Calculated properties

* monoclinic zirconia, C_O, charge -1, spin 1/2, on the O site with 4 Zr at a mean 2.21 Å, about C1 symmetry, nucleus: Zr with 6 O at 2.07 to 2.32 Å and 1 C at 2.19 Å, 2.19 Å from the atom with the most spin: DD-PBE0 on HSE06 geometries (remark: this charge is never the stable one) ⁹¹Zr quadrupole coupling constant C_Q -26.2 MHz, spin-up minus spin-down electron count in the atom's Voronoi cell 0.024 electrons